tetragonal SrY4In5 in P4/mmm / DFT-PBEsol / calculated band gap 0.00 eV
β-aluminum titanate, Fe-for-Ti substitution, substituted fraction x = 1/6 / DFT (r2SCAN) / substitution energy 6.10 eV
Cd4FeOSe4 in I-4, (100) surface, 18.1 Å film / DFT (r2SCAN) / work function 5.03 eV
CsLiHgF6 in P312, neutral Li interstitial, 27-atom cell / hybrid DFT (HSE06) (remark: doubtful: the cells may differ in a second way, such as a distortion that only some of them made, so their differences needn't come from the stated change) / density of states within about 0.4 eV of the Fermi level 0.296 states/eV per atom
tetragonal LaCu2P2 in I4/mmm, (100)-oriented surface, d_slab = 7.7 Å / DFT (r2SCAN) / work function 4.10 eV
monoclinic Ta3NbN4O4 in Cm / DFT (r2SCAN) (remark: doubtful) / mean electron effective mass 1.47 m_e
monoclinic CdGa2SnO6 in C2/c, (001)-oriented surface, d_slab = 11.1 Å / DFT (LDA) / electron affinity 5.80 eV
tetragonal K2Cu2Si3C in I4mm / hybrid DFT (HSE06) / mean electron effective mass 0.47 m_e
monoclinic Ti2MnS6 in C2/m / TASK / largest spin moment on one atom 3.443 μB
Ru4IrPtNi2Al8 in Fmm2 / mBEEF / density of states within about 0.4 eV of the Fermi level 0.242 states/eV per atom / energy of mixing from Ru2PtNiAl4 and Ru2IrNiAl4 in the Pmm2 structure 0.962 meV/atom
monoclinic Zr4Se3S in C2 / DFT (r2SCAN) / mean distance from S to its 6 nearest neighbours 2.698 Å / mean distance from Se to its 6 nearest neighbours 2.729 Å
monoclinic La6AsS5 in C2/m / PET-OMat-S (machine-learned potential) / volume 26.1 Å³/atom
Ga4AlSb5 in I-4m2, Te substituting for Sb (site 1 of 3), 1 in 15 / DFT (r2SCAN) / substitution energy 0.57 eV
tetragonal WPd5Cu4 in P4/mmm, (110)-oriented surface, d_slab = 3.9 Å / hybrid DFT (HSE06) / calculated band gap 0.00 eV
Sc5Co in C2/m / DFT-PBEsol / formation energy -0.11 eV/atom
cubic calcium hexafluorotitanate in Fm-3m, (001)-oriented surface, d_slab = 8.2 Å / DFT (r2SCAN) / calculated smallest direct gap 5.359 eV